Calculated properties

According to PBEsol, the (100) surface of V3C [Pmmn] (4.1 Å film) has a surface energy σ of 2.71 J/m².
At the r2SCAN level, a (001) slab of CsHg2InSe4 [#23] (13.8 Å thick film) shows a surface energy σ of 0.13 J/m².
According to PBEsol, a (001) slab of YNbSi [#129] (15.4 Å thick film) has a surface energy σ of 0.97 J/m².
At the LDA level, the (100) surface of Zr2AlSi2 [Immm] (3.9 Å film) (remark: doubtful: it includes the strain energy of another functional's geometry) shows a surface energy σ of 1.98 J/m².
At the WC level, a (100) slab of MgZn2Te3 [#119] (8.7 Å thick film) (remark: doubtful: it includes the strain energy of another functional's geometry) shows a surface energy σ of 0.32 J/m².
At the PET-MAD-S 1.6 (machine-learned potential) level, the (11-20) surface of TaGe2 [P6222] (9.1 Å film) shows a surface energy σ of 1.55 J/m².
At the PBEsol level, a (001) slab of TiNb2 [#63] (7.1 Å thick film) shows a surface energy σ of 2.07 J/m².
According to LAK, the (001) surface of MgPb6S7 [C2/m] (9.1 Å film) (remark: doubtful: it includes the strain energy of another functional's geometry) has a surface energy σ of 0.25 J/m².
At the MACE-MPA-0 (machine-learned potential) level, a (100) slab of Ta4WC5 [#12] (4.5 Å thick film) shows a surface energy σ of 3.11 J/m².
At the PBEsol+SOC level, the (110) surface of L10 FeNi [P4/mmm] (7.0 Å film) shows a surface energy σ of 2.76 J/m².
According to r2SCAN, a (100) slab of PbClI [#129] (14.2 Å thick film) has a surface energy σ of 0.07 J/m².
At the HSE06 level, a (0001) slab of YbAl2Ge2 [#164] (20.2 Å thick film) (remark: doubtful: it includes the strain energy of another functional's geometry) shows a surface energy σ of 0.85 J/m².